Crystal, Space group, System, Functional, Remark, Result
ZB GaAs, -, "defect pair of a substitutional Zn impurity at the Ga site and a Ga monovacancy, spin state with total moment 0 μB for defect charge -2 and 1 μB for defect charge -3", hybrid DFT (HSE06), the same atoms are lower as another defect; the spin is unsure; a lower electronic state was found; the pair isn't bound at some charges; one vibration describes it poorly; such values missed their lab check, "electron–phonon coupling strength (Huang–Rhys factor) in charge state -2, from the geometry of charge state -3 18; effective phonon energy ħΩ in charge state -2, along the -2/-3 configuration coordinate 12 meV; electron–phonon coupling strength (Huang–Rhys factor) in charge state -3, from the geometry of charge state -2 62; effective phonon energy ħΩ in charge state -3, along the -2/-3 configuration coordinate 14 meV"
zincite (ZnO), -, "substitutional P impurity at the O site, spin state with total moment 1 μB for defect charge +4 and 0 μB for defect charge +3", HISS, it has rearranged away from the named sites; one charge is never the lowest (negative U); the same atoms are lower as another defect; an unsure charge correction; one vibration describes it poorly; such values missed their lab check, "electron–phonon coupling strength (Huang–Rhys factor) in charge state +4, from the geometry of charge state +3 100; effective phonon energy ħΩ in charge state +4, along the +4/+3 configuration coordinate 10 meV; electron–phonon coupling strength (Huang–Rhys factor) in charge state +3, from the geometry of charge state +4 61; effective phonon energy ħΩ in charge state +3, along the +4/+3 configuration coordinate 18 meV; luminescence band width at 0 K for capture of an electron by the defect with charge +4 0.32 eV"
low quartz (SiO2), -, "defect pair of a substitutional Zr impurity at the Si site and a Si monovacancy, spin state with total moment 0 μB for defect charge 0 and 1 μB for defect charge -1", HISS, a lower electronic state was found; one vibration describes it poorly; such values missed their lab check, "electron–phonon coupling strength (Huang–Rhys factor) in charge state 0, from the geometry of charge state -1 72; effective phonon energy ħΩ in charge state 0, along the 0/-1 configuration coordinate 40 meV; electron–phonon coupling strength (Huang–Rhys factor) in charge state -1, from the geometry of charge state 0 200; effective phonon energy ħΩ in charge state -1, along the 0/-1 configuration coordinate 26 meV"
β-Si3N4, P63/m, "B on Si's site next to a vacancy of N, on the N site with 3 Si neighbours at a mean 1.73 Å, net spin 1 μB at charge -1 and 0 μB at charge -2", DFT (r2SCAN), one charge is never the lowest (negative U); the pair isn't bound at some charges; one vibration describes it poorly; such values missed their lab check, "electron–phonon coupling strength (Huang–Rhys factor) in charge state -1, from the geometry of charge state -2 41; effective phonon energy ħΩ in charge state -1, along the -1/-2 configuration coordinate 41 meV; electron–phonon coupling strength (Huang–Rhys factor) in charge state -2, from the geometry of charge state -1 33; effective phonon energy ħΩ in charge state -2, along the -1/-2 configuration coordinate 50 meV; FWHM at 0 K of the luminescence from hole capture by a centre of charge -2 0.55 eV"
4H-SiC, P63mc, "N on C's site next to O on C's site, on the hexagonal site of C and the quasi-cubic site of C, net spin 1 μB at charge 0 and 0 μB at charge -1, in a metastable form at charge 0", hybrid DFT (HSE06), one charge is never the lowest (negative U); it has rearranged away from the named sites; one vibration describes it poorly; from an extrapolated curve; such values missed their lab check, "electron–phonon coupling strength (Huang–Rhys factor) in charge state -1, from the geometry of charge state 0 26"
rutile SnO2, P42/mnm, "S on O's site, net spin 0 μB at charge +6 and 1 μB at charge +5, in a metastable form at charge +5", DD-r2SCAN, it has rearranged away from the named sites; one charge is never the lowest (negative U); the same atoms are lower as another defect; an unsure charge correction; one vibration describes it poorly; from an extrapolated curve; such values missed their lab check, "electron–phonon coupling strength (Huang–Rhys factor) in charge state +5, from the geometry of charge state +6 110"
HfSiO4, I41/amd, "N on O's site, net spin 1 μB at charge +4 and 2 μB at charge +3", hybrid DFT (HSE06), it has rearranged away from the named sites; the same atoms are lower as another defect; one charge is never the lowest (negative U); the spin is unsure; one vibration describes it poorly; from an extrapolated curve; such values missed their lab check, "electron–phonon coupling strength (Huang–Rhys factor) in charge state +4, from the geometry of charge state +3 65"
monoclinic Ga1 In1 O4 Zn1, No. 10, "defect pair of antisite Zn on the Ga sublattice and a Ga monovacancy, cation-ordered cell, M = 3 μB at charge +1, M = 2 μB at charge 0, metastable structure in charge state +1", DFT (r2SCAN), the same atoms are lower as another defect; one charge would lose its carrier to a band; one vibration describes it poorly; from an extrapolated curve; such values missed their lab check, "electron–phonon coupling strength (Huang–Rhys factor) in charge state +1, from the geometry of charge state 0 12"